Crystal; Space group; System; Functional; Formation energy from the elements [eV atom⁻¹]
MoAsBr; P-6m2; -; DFT (LDA); -0.1
Ba2SnTiO6; P4/mmm; started as P4/mmm; DFT-PBE; -2.6